Q: What does HSE06 on r2SCAN geometries give for Co migration by the interstitial mechanism in Ta2N (P-31m) (remark: not checked against measurements; a hybrid on so coarse a k-mesh is unreliable in a metal)?
A: The migration barrier within the (001) plane is 1.65 eV.

Q: What does transition-state theory on optB88-vdW//r2SCAN+rVV10 give for the reaction CoCp(CO)2 → Co(C5H5)(CO)* + CO (CoCp(CO)2 = dicarbonyl(cyclopentadienyl)cobalt) on a-Si3N4 with an areal density of 4.3 per nm² for NH2 and 4.3 per nm² for NH (1.16 nm² periodic slab, gas held at 10 Pa) (remark: r2SCAN+rVV10 missed its lab check on sticking probabilities; a spin crossing wasn't calculated; its edge-sharing tetrahedra may be unusually reactive; its electronic state is in doubt; one patch of a glass that a learned potential made; the slab has a lower form; with estimated vibrations)?
A: The Arrhenius activation energy at 250 °C, relative to the adsorbed state is 1.45 eV, the common logarithm of the forward reaction rate coefficient (per second, from the adsorbed state) at 250 °C is -2.8, the log10(k_rev/s⁻¹) at 250 °C is 8.0 and the log10 of the fraction of impinging molecules that react at 250 °C is -13.1.

Task: estimate the PBE0-D3(BJ)/SMD//B3LYP-D4 result for Ge-N cleavage by aqueous OH⁻ etchant on surface-oxidized Ge nitride (surface cluster model Ge(OH)3-NHGe(OH)3) (with 3 extra explicit water molecules and 1 M etchant, via an associative route) (remark: this method missed its lab check).
Answer: ΔG(INT3, adduct) vs. separated reactants at 25 °C -5.2 kJ mol⁻¹ and ΔG(separated reactants → product complex) at 25 °C -36.5 kJ mol⁻¹

Q: What does HSE06 (relaxed in HSE06) + transition-state theory with r2SCAN prefactors give for H_i in amorphous Ga2O3 (simulation cell of 180 atoms, sample ID 5) (remark: a learned potential made the glass; the activation energy is too high, to judge by measurements)?
A: The log₁₀ D_eff (cm² s⁻¹) at 100 °C, accounting for trapping in charge state -1, with the Fermi level at the conduction-band minimum is -25.4, the log₁₀ D_eff (cm² s⁻¹) at 200 °C, accounting for trapping in charge state -1, with the Fermi level at the conduction-band minimum is -20.1, the log₁₀ D_eff (cm² s⁻¹) at 300 °C, accounting for trapping in charge state -1, with the Fermi level at the conduction-band minimum is -16.7 and the log₁₀ D_eff (cm² s⁻¹) at 400 °C, accounting for trapping in charge state -1, with the Fermi level at the conduction-band minimum is -14.3.

Q: What does r2SCAN give for an O atom (bonded to 3 In; to 4 In without the defect; 3.26 Å from the defect) at an O vacancy holding one H (charge -1; as H on metal; the missing O was bonded to 3 In; nearest metals In at 1.9 Å, In at 2.0 Å, In at 2.4 Å, In at 2.7 Å and Zn at 4.0 Å) in amorphous In-Zn oxide (In:Zn = 5:1) (remark: not checked against measurements; a learned potential made the glass; the structure isn't a minimum in HSE06; it may ionize in a larger cell; metals trap two of the electrons, and in HSE06 such forms are almost never as stable as charge +1; without the cell's charged background, about 0.2 eV higher per unit of positive charge; with the core hole its sign may differ)?
A: The O 1s binding energy shift in the initial-state approximation, relative to the O mean in the pristine film is -0.45 eV and the O 1s binding energy shift in the initial-state approximation, relative to the same atom without the defect is -0.46 eV.

Task: estimate the r2SCAN result for a Zn atom (bonded to 3 O and 1 H; to 4 O without the defect; 1.71 Å from the defect) at interstitial H (charge -1; as H on metal; nearest metals Zn at 1.6 Å, Zn at 1.7 Å, Zn at 2.5 Å, Zn at 2.9 Å and Zn at 3.1 Å) in low-density a-InGaZnO4 (ρ = 5.53 g/cm³) (remark: not checked against measurements; a learned potential made the glass; usually not the lowest form at this charge; includes a lasting rearrangement of the glass; without the cell's charged background, about 0.2 eV higher per unit of positive charge; with the core hole its sign may differ).
Answer: Zn 1s binding energy shift in the initial-state approximation, relative to the Zn mean in the pristine film -0.02 eV and Zn 1s binding energy shift in the initial-state approximation, relative to the same atom without the defect 0.03 eV

Task: estimate the a collision-limit estimate on PBE0-D3(BJ) result for the gas-phase reaction TaF4(OH) → TaF4 + OH (remark: not checked against measurements).
Answer: log10 of the upper limit to the high-pressure-limit rate constant (s⁻¹) at 200 °C -34.0, log10 of the upper limit to the high-pressure-limit rate constant (s⁻¹) at 300 °C -24.9 and log10 of the upper limit to the high-pressure-limit rate constant (s⁻¹) at 400 °C -18.6

Task: estimate the r2SCAN ΔSCF on r2SCAN+rVV10 geometries result for a Cl atom (in Cl4HMoO; bonded to Mo; one of 4 alike) of the adsorbed product of the step O-H* + MoOCl4 → O-MoCl4(OH)* on α-cristobalite SiO2(101) slab with single (Q3) silanols at a coverage of 4.9 nm⁻² (surface coverage 0.61 nm⁻²) (remark: its lab check passed, but had no case like this; the product may have lower forms).
Answer: BE(Cl 2p3/2) relative to E_vac of the surface prior to adsorption (single-line experimental calibration) 204.53 eV